- Th3OsTe2 (C2/m), (001) face: r2SCAN+rVV10 surface energy γ 1.01 J/m^2
- CsBiSiS4 (P21/c): r²SCAN magnetic moment per atom 0.00 μB/atom